TbNiB4 (I4/mmm): theory against experiment

### Lattice constant c
| source | value | notes |
|---|---|---|
| GGA-PBE | 8.526 Å | calculated |
| expt. | 8.54 Å | 298 K |

### Lattice constant a
| source | value | notes |
|---|---|---|
| GGA-PBE | 7.544 Å | calculated |
| expt. | 7.549 Å | 298 K |